optB86b-vdW on r²SCAN geometries run on tantalum carbide TaC [Fm-3m], vacancy-mediated migration of cadmium, on Ta's site, paired with a vacancy of Ta (remark: not checked against measurements) finished: Eb(solute–vacancy), with Eb > 0 for attraction = -0.05 eV
PBEsol on r²SCAN geometries run on zirconium silicide ZrSi₂ [Cmcm], vacancy-mediated migration of chromium, on Zr's site, paired with a vacancy of Zr, axes c < a < b (remark: not checked against measurements; may not be converged with the cell's size) finished: Eb(solute–vacancy), with Eb > 0 for attraction = 0.24 eV
optB86b-vdW on r²SCAN geometries run on ScAl intermetallic [Pm-3m], vacancy-mediated migration of nickel, on Sc's site, paired with a vacancy of Sc (remark: not checked against measurements; the whole cell distorts, so it may depend on the cell's size; may not be converged with the cell's size) finished: Eb(solute–vacancy), with Eb > 0 for attraction = 0.09 eV
PBEsol on r²SCAN geometries run on palladium silicide Pd₂Si [P-62m], vacancy-mediated migration of niobium, on Pd's site, paired with a vacancy of Pd (remark: not checked against measurements) finished: Eb(solute–vacancy), with Eb > 0 for attraction = 0.16 eV
DFT-r2SCAN run on niobium carbide NbC [Fm-3m], vacancy-mediated migration of sodium, on Nb's site, paired with a vacancy of Nb (remark: not checked against measurements) finished: Eb(solute–vacancy), with Eb > 0 for attraction = -0.12 eV
RPBE on r²SCAN geometries run on OsAl intermetallic [Pm-3m], vacancy-mediated migration of scandium, on Al's site, paired with a vacancy of Al (remark: not checked against measurements; in the lowest pair an atom of Os has filled the Al vacancy and left its own site empty) finished: Eb(solute–vacancy), with Eb > 0 for attraction = 0.22 eV
optB86b-vdW on r²SCAN geometries run on vanadium nitride VN [P-6m2], vacancy-mediated migration of lithium, on V's site, paired with a vacancy of V (remark: not checked against measurements; a structure wasn't relaxed in its final electronic state) finished: Eb(solute–vacancy), with Eb > 0 for attraction = 0.42 eV
DFT-r2SCAN run on Ni2Al3 [P-3m1], Na migration by the vacancy mechanism, on Al's site, paired with a vacancy of Al (remark: not checked against measurements; the host rearranges differently round the pair and the lone vacancy) finished: Eb(solute–vacancy), with Eb > 0 for attraction = 1.43 eV
RPBE on r²SCAN geometries run on tantalum nitride TaN [P-62m], vacancy-mediated migration of gold, on Ta's site, paired with a vacancy of Ta (remark: not checked against measurements; may not be converged with the cell's size) finished: Eb(solute–vacancy), with Eb > 0 for attraction = 0.14 eV
RPBE on r²SCAN geometries run on zirconium carbide ZrC [Fm-3m], vacancy-mediated migration of sodium, on Zr's site, paired with a vacancy of Zr (remark: not checked against measurements) finished: Eb(solute–vacancy), with Eb > 0 for attraction = 3.00 eV
RPBE on r²SCAN geometries run on RuTi intermetallic [Pm-3m], vacancy-mediated migration of chromium, on Ti's site, paired with a vacancy of Ti (remark: not checked against measurements) finished: Eb(solute–vacancy), with Eb > 0 for attraction = 0.07 eV
optB86b-vdW on r²SCAN geometries run on hafnium carbide HfC [Fm-3m], vacancy-mediated migration of gallium, on Hf's site, paired with a vacancy of Hf (remark: not checked against measurements; a lower resting form isn't counted) finished: Eb(solute–vacancy), with Eb > 0 for attraction = 1.63 eV
optB86b-vdW on r²SCAN geometries run on niobium nitride Nb₂N [P-31m], vacancy-mediated migration of antimony, on Nb's site, paired with a vacancy of Nb (remark: not checked against measurements; the host rearranges differently round the pair and the lone vacancy) finished: Eb(solute–vacancy), with Eb > 0 for attraction = 1.44 eV
DFT-r2SCAN run on TiSi2 [Cmcm], Pd migration by the vacancy mechanism, on Si's site, paired with a vacancy of Si, axes a < c < b (remark: not checked against measurements) finished: Eb(solute–vacancy), with Eb > 0 for attraction = -0.24 eV
DFT-r2SCAN run on hafnium boride HfB₂ [P6/mmm], vacancy-mediated migration of yttrium, on Hf's site, paired with a vacancy of Hf (remark: not checked against measurements; may not be converged with the cell's size) finished: Eb(solute–vacancy), with Eb > 0 for attraction = -0.18 eV
DFT-r2SCAN run on titanium silicide TiSi [Pnma], vacancy-mediated migration of magnesium, on Si's site, paired with a vacancy of Si, axes b < c < a (remark: not checked against measurements) finished: Eb(solute–vacancy), with Eb > 0 for attraction = 0.05 eV
PBEsol on r²SCAN geometries run on TiAl₃ intermetallic [I4/mmm], vacancy-mediated migration of niobium, starting from Nb on Al's site and a vacancy of Al, whose lowest pair has Nb moved to Ti's site (remark: not checked against measurements; the host rearranges differently round the pair and the lone vacancy) finished: Eb(solute–vacancy), with Eb > 0 for attraction = 0.48 eV
RPBE on r²SCAN geometries run on iridium silicide IrSi [Pnma], vacancy-mediated migration of nickel, on Si's site, paired with a vacancy of Si, axes b < a < c (remark: not checked against measurements) finished: Eb(solute–vacancy), with Eb > 0 for attraction = 0.27 eV
DFT-r2SCAN run on titanium carbide TiC [Fm-3m], vacancy-mediated migration of tin, on C's site, paired with a vacancy of C (remark: not checked against measurements) finished: Eb(solute–vacancy), with Eb > 0 for attraction = 0.09 eV
PBEsol on r²SCAN geometries run on Mo3Si [Pm-3n], Cr migration by the vacancy mechanism, on Mo's site, paired with a vacancy of Mo (remark: not checked against measurements) finished: Eb(solute–vacancy), with Eb > 0 for attraction = 0.02 eV
PBEsol on r²SCAN geometries run on molybdenum silicide MoSi₂ [I4/mmm], vacancy-mediated migration of iridium, starting from Ir on Si's site and a vacancy of Si, whose lowest pair has Ir moved to Mo's site (remark: not checked against measurements; may not be converged with the cell's size; the host rearranges differently round the pair and the lone vacancy) finished: Eb(solute–vacancy), with Eb > 0 for attraction = 1.17 eV
PBEsol on r²SCAN geometries run on titanium boride TiB₂ [P6/mmm], vacancy-mediated migration of iridium, on Ti's site, paired with a vacancy of Ti (remark: not checked against measurements; may not be converged with the cell's size) finished: Eb(solute–vacancy), with Eb > 0 for attraction = 0.90 eV
PBEsol on r²SCAN geometries run on AuAl₂ intermetallic [Fm-3m], vacancy-mediated migration of tin, on Al's site, paired with a vacancy of Al (remark: not checked against measurements) finished: Eb(solute–vacancy), with Eb > 0 for attraction = 0.35 eV
RPBE on r²SCAN geometries run on molybdenum phosphide MoP [P-6m2], vacancy-mediated migration of tantalum, on Mo's site, paired with a vacancy of Mo (remark: not checked against measurements; a structure wasn't relaxed in its final electronic state) finished: Eb(solute–vacancy), with Eb > 0 for attraction = 0.08 eV